{"formula": "amorphous Al2O3 with 7.2 OH per nm²", "case": "band of the Al-O stretch of OH bonded to Al (mixed with the bend of OH bonded to Al; motion of the slab's own bonds; the 2nd highest in wavenumber of 3 such; one mode per cell), 1.1 nm² cell", "xc": "rev-vdW-DF2", "remark": "such values missed their lab check in r2SCAN+rVV10; one small patch, and a learned potential made the glass", "harmonic wavenumber [cm-1]": 769}
{"formula": "amorphous In-Zn oxide (In:Zn = 1:2)", "case": "O atom (neighbours Zn at 1.94 Å (which has 5 O), In at 2.06 Å (5 O), In at 2.17 Å (4 O), Zn at 2.29 Å (5 O); 3.17 Å from the defect) at an O vacancy (charge +1; the missing O was bonded to 2 In and 2 Zn; nearest metals In at 1.7 Å, Zn at 2.2 Å, Zn at 2.5 Å, In at 2.6 Å and Zn at 2.9 Å)", "xc": "r²SCAN", "remark": "a learned potential made the glass; it may ionize in a larger cell; this form is never the stable one in HSE06", "net s spin on the atom (in its PAW sphere) [electrons]": 0.005, "net p spin on the atom (in its PAW sphere) [electrons]": 0.080}
{"formula": "N2/(2×2)-O/Ir(111) with a quarter monolayer of fcc-site O", "case": "coverage 0.98 × 10¹⁴ cm⁻², molecular state", "xc": "r2SCAN+rVV10", "deformation energy of the surface [eV]": 0.15, "deformation energy of the adsorbate [eV]": 0.02, "interaction energy of the deformed adsorbate and surface [eV]": -1.01, "nonlocal dispersion term of the adsorption energy [eV]": -0.19, "zero-point energy change on adsorption [eV]": 0.07, "highest harmonic wavenumber of the adsorbate [cm-1]": 2245}
{"formula": "a-InGaZnO4 obtained at a quenching rate of 3 K ps⁻¹", "case": "Ga atom (bonded to 4 O at 1.82 to 1.87 Å), melt-quench model no. 2, without defects", "xc": "r²SCAN", "remark": "such values missed their lab check; a learned potential made the glass", "quadrupole coupling C_Q of ⁷¹Ga [MHz]": 12.5, "field-gradient asymmetry η": 0.57}
{"formula": "diamond cubic silicon", "sg": "Fd-3m, No. 227", "case": "V_Si–Te_Si complex, charge -1, spin 1/2, about Cs symmetry, nucleus: Si with 4 Si at 2.36 to 2.41 Å, 2.41 Å from the atom with the most spin, mean of 2 alike", "xc": "PBEsol on HSE06 geometries", "net spin on the atom (in its Voronoi cell) [electrons]": 0.048}
{"formula": "reaction Ti(Cp)* → Ti(cyclo[CCHCHCHCH])* + H* on Si/Ti-terminated C54-TiSi2(131) (axes a < b < c)", "xc": "harmonic transition-state theory on optB88-vdW//rev-vdW-DF2", "remark": "the same calculation in rev-vdW-DF2 missed its lab check on barriers", "log10 of the forward rate constant in s⁻¹ (200 °C)": 3.8, "log10 of the forward rate constant in s⁻¹ (300 °C)": 5.4, "log10 of the forward rate constant in s⁻¹ (400 °C)": 6.5, "log10 of the backward rate constant in s⁻¹ (300 °C, per site at unit coverages)": 8.5}
{"formula": "silica", "case": "Si knock-on, α-quartz phase, primary knock-on atom with 4 bonds to O, 180 atoms, T = 0 K, initial velocity along [0.5 0.5 -1 -0.51] at 36° to one of its bond vectors, aimed 0.7 Å off the O atom 3.4 Å ahead", "xc": "r2SCAN molecular dynamics", "remark": "this method missed its lab check in oxides; from the kinematics of one head-on collision with a free atom", "minimum Xe ion energy to give the threshold recoil (for any lasting damage) [eV]": 64.4, "minimum electron energy to give the threshold recoil (for any lasting damage) [keV]": 355}
{"formula": "hydroxylated m-HfO2(-111) (2.3 terminal OH/nm², 2.3 bridging OH/nm²)", "case": "reaction Hf(NMe2)4 → HfC6H18N3* + C2H6N(H)* (in which the surface's O-H bond parts, with what it took from the surface in brackets; Hf(NMe2)4 = tetrakis(dimethylamido)hafnium), 1.31 nm² periodic slab model", "xc": "optB88-vdW//r2SCAN+rVV10", "remark": "not checked against measurements", "reaction energy (from the separated reactants to the adsorbed products, with the surface annealed) [eV]": -4.63}
{"formula": "bare TiN(100)", "case": "reaction [C4H10N]* + Ru(tmm)(CO)3 → [C4H10N]Ru(tmm)(CO)2* + CO (Ru(tmm)(CO)3 = tricarbonyl(trimethylenemethane)ruthenium) at a full inhibitor layer of butylamine (bound by BuNH2 → C4H10N* + ½ H2; 5.6 per nm²), 1.78 nm² cell", "xc": "r2SCAN+rVV10", "remark": "not checked against measurements; from a constrained structure, not a true saddle; its electronic state is in doubt", "activation barrier (from the adsorbed state) [eV]": 3.66}
{"formula": "single N2 molecule in an interstitial position in amorphous 2:1 In-Zn oxide", "case": "void-adjacent site where it sits as molecular N2 in charge state 0, one N bonded to Zn at 2.32 Å and the other to no metal, EF at the CBM, relative to N2 gas", "xc": "HSE06 (relaxed in HSE06)", "remark": "a learned potential made the glass; not checked against measurements; without dispersion; one site in one model", "formation energy (charge 0) [eV]": 1.45}
{"formula": "amorphous In-Ga-Zn oxide (In:Ga:Zn = 2:1:1)", "case": "In atom (neighbours O at 2.13, 2.16, 2.17, 2.17 and 2.26 Å; nearest metal Zn at 2.91 Å; 2.03 Å from the defect) at an O vacancy (charge +1; the missing O was bonded to 1 In and 2 Ga; nearest metals Ga at 1.8 Å, In at 2.0 Å, Ga at 2.2 Å, Zn at 3.4 Å and In at 3.6 Å)", "xc": "HSE06 on r2SCAN geometries", "remark": "not checked against measurements; a learned potential made the glass; this method's Ga and In couplings were 30 to 70% too small in two measured radicals; the isotropic part lacks core polarization; this form is never the stable one in HSE06", "isotropic ¹¹⁵In hyperfine coupling [MHz]": 845, "principal ¹¹⁵In hyperfine value (smallest in size) [MHz]": 803, "principal ¹¹⁵In hyperfine value (middle in size) [MHz]": 810, "principal ¹¹⁵In hyperfine value (largest in size) [MHz]": 921}
{"formula": "hexagonal ZnO (P63mc) with Br substituting for 2.78% of the O atoms (1.2×10²¹ cm⁻³)", "case": "non-SOC calculation, ordered array of neutral impurities, host at its undoped r2SCAN lattice constants", "xc": "LAK on r2SCAN geometries", "remark": "the same calculation in HSE06 missed its lab check", "rise of the absorption edge (undoped host with as many electrons in rigid bands) [eV]": 1.319, "optical effective mass (undoped host with as many electrons in rigid bands) [m_e]": 0.469, "unscreened plasma energy (undoped host with as many electrons in rigid bands) [eV]": 1.86}